DFT results

Q: What does PBEsol give for GaCu2Mn in #123 (remark: not the ground state)?
A: The longitudinal wave speed cL in a polycrystal is 5.263 km s⁻¹, the vt (polycrystal) is 2.800 km s⁻¹ and the Debye temperature from elastic constants is 405.4 K.

Task: estimate the PBEsol result for Mg4Cd2S5O in #8.
Answer: longitudinal wave speed cL in a polycrystal 5.148 km s⁻¹, vt (polycrystal) 2.380 km s⁻¹ and Debye temperature from elastic constants 288.6 K